tetragonal Al$_5$FeHf [P4/mmm] | r²SCAN | mass per unit volume: 5.48 g cm⁻³ | decomposition energy (negative if stable): 26 meV atom⁻¹ | E$_{coh}$ per atom: 4.48 eV atom⁻¹ | total density of states (TDOS) at E$_F$: 0.42 per eV per atom
HfPd6Sn [Fm-3m] | r²SCAN | ρ$_{ph}$(300 K) along the best-conducting direction (r2SCAN): 23.73 uOhm cm | resistivity ratio of the least conductive to the most conductive direction at the r2SCAN level: 1.00 | r2SCAN electron-phonon resistivity at 77 K in the Ziman approximation: 4.53 uOhm cm | phonon-limited (1/ρ)(dρ/dT) at T = 300 K: 0.349 % per K | Drude relaxation time at 300 K (r2SCAN): 28.9 fs | r2SCAN plasma frequency: 2.67 eV
tetragonal Cu$_3$GeSe$_4$ [I$\bar{4}$2m] | r²SCAN+rVV10 | unscreened plasma frequency along a: 3.08 eV | b-axis plasma frequency: 3.08 eV | ħω_p,c: 3.01 eV | maximum directional plasma frequency ω$_p$,max: 3.08 eV
ZnZrNb2O8 [C2/c] | r²SCAN | G: 58 GPa | E-modulus: 152 GPa
orthorhombic Fe$_5$Mn [Amm2] | r²SCAN | magnetic moment per atom: 3.0 μ_B/atom
Sc4C3 [I-43d] | r²SCAN | clamped-ion permittivity ε$_∞$ computed with the r2SCAN functional: 16.50
tetragonal O$_6$Ti$_2$V [P4$_2$/mnm] | r²SCAN+U | calculated minimum direct band gap: 1.34 eV
hexagonal Al$_3$ZnZr$_2$ [P6$_3$/mmc] | LDA | mass per unit volume: 5.50 g cm⁻³ | decomposition energy (negative if stable): 16 meV atom⁻¹ | total density of states (TDOS) at E$_F$: 0.53 per eV per atom